First-principles data

| Crystal | Space group | Case | Method | Remark | Result |
|---|---|---|---|---|---|
| C24H20ClNO2S2 | P-1 | - | vdW-DF-cx | doubtful | hole mass (harmonic mean over directions) 7.699 m_e |
| Co2BiAsS2 | P21, No. 4 | - | r²SCAN | - | hole mass (harmonic mean over directions) 0.512 m_e |
| Mn3AlTe6 | Pm, No. 6 | 1.5 GPa | GGA-PBEsol | - | longest distance from Te to its first shell of neighbours 2.828 Å; change in volume -4.421 % |
| Co3GaAl2In | C2/m | -4.5% biaxial strain in the (001) plane | GGA-PBEsol | - | volume 13.0 Å³ per atom |
| CaAg6Pb2 | P4/mmm, No. 123 | - | r²SCAN | - | volume 22.2 Å³ per atom |
| HfZrOsCo | F-43m, No. 216 | - | r²SCAN | - | energy of formation -0.56 eV per atom |
| AuI3 | P21/c, No. 14 | - | HSE06+D3(BJ) | - | theoretical band gap 0.51 eV |
| PuSi2 | Cmmm, No. 65 | - | MS1 | - | largest spin moment on one atom 5.113 μB |
| MoCo2Pt | I4/mmm, No. 139 | - | EAM (force field) | doubtful | shear modulus (Hill average) 36.89 GPa; Young's modulus (Hill average) 103.6 GPa; Poisson's ratio (Hill average) 0.404; longitudinal speed of sound in a polycrystal 4.210 km/s; transverse speed of sound in a polycrystal 1.687 km/s; elastic Debye temperature 241.4 K |
| SrTaAsO6 | P312, No. 149 | - | MACE-MPA-0 (machine-learned potential) | - | bulk modulus 94 GPa |
| Zr2MoGe2 | P4/mbm, No. 127 | - | MACE-MPA-0 (machine-learned potential) | without LO-TO splitting | top optical phonon 244 cm⁻¹ |
| BiInOS2 | P4/nmm | - | BEEF-vdW | - | lowest optical phonon at the zone centre (negative if imaginary) -49.51 cm⁻¹ |
| NbW2CN2 | Amm2, No. 38 | - | r²SCAN | - | lattice constant a 2.846 Å; lattice constant b 2.917 Å; lattice constant c 15.16 Å; density 13.21 g/cm³; mean distance to the nearest neighbour 2.196 Å; shortest distance from N to its first shell of neighbours 2.199 Å |
| Sr5Bi2OTe | P4/mmm, No. 123 | - | r²SCAN | - | lattice constant a 4.981 Å; lattice constant c 12.16 Å; density 5.502 g/cm³; mean distance to the nearest neighbour 2.997 Å; shortest distance from Te to its first shell of neighbours 3.217 Å; longest distance from Te to its first shell of neighbours 3.522 Å |
| thortveitite-type Mg2As2O7 | C2/m | +2% uniaxial strain along [010], other dimensions held | HSE06 | - | mean electron mass 0.40 electron masses |
| ZrFe2B4 | Immm | on the lattice of TaFe2B4 | r²SCAN | - | net moment 0.42 μB per atom |